[HSE06 on r2SCAN geometries] a-InGaZnO₄, O atom (bonded to 1 In, 1 Ga and 1 Zn; 3.17 Å from the defect) at interstitial H (charge +1; as a hydroxyl; nearest metals Ga at 2.5 Å, Zn at 2.5 Å, Zn at 2.5 Å, Zn at 2.6 Å and Ga at 3.0 Å) (remark: such values missed their lab check; a learned potential made the glass): ¹⁷O C_Q = 4.05 MHz